Calculated properties

Silicon on the indium site (site 1 of 8) in ordered InP₀.₇₅As₀.₂₅ (Pm, No. 6) (1 in 16) was studied in r2SCAN meta-GGA, where its lattice constant a equals 7.305 Å, its lattice constant b equals 4.185 Å, its lattice constant c equals 13.64 Å, its mean distance from the doped site to its 4 nearest neighbours equals 2.385 Å and its change in volume per atom equals -1.314 %. Within vdW-DF3-opt2, the (001) surface of RhSn4 (I41/acd) (5.8 Å film) (remark: doubtful: it includes the strain energy of another functional's geometry) is found to have a surface energy of 0.63 J/m2. Ruddlesden-Popper Ba2SnO4 (I4/mmm) was studied in SevenNet-l3i5 (machine-learned potential), where its energy of formation equals -2.34 eV/atom. A neutral magnesium-on-silver antisite defect (next to 6 Ag and 6 Ga) in Ag₅Ga₆Mg (C2/m, No. 12) (36-atom cell) was studied in DFT-LDA, where its density of states within about 0.4 eV of the Fermi level equals 0.336 states/eV per atom.